First-principles data

According to transition-state theory on HSE06-D3(BJ)//r2SCAN+rVV10 (no better than guessing on published processes), the initial uptake of MoO2Cl2 after the inhibitor (dimethylamino)trimethylsilane (100 Pa; a layer with a one-molecule gap in each cell wherever it stays) on Si(110), with one H on each top Si atom versus amorphous HfO2 with 6.7 OH per nm² (precursor at 10 Pa) (remark: r2SCAN+rVV10 missed its lab check on sticking probabilities; first steps on ideal surfaces, not a film's selectivity; one patch of a glass that a learned potential made; this approach missed its lab check on selectivity) has a log10 of the uptake rate on H-terminated Si(110) over that on HfO2 (250 °C) of -7.5.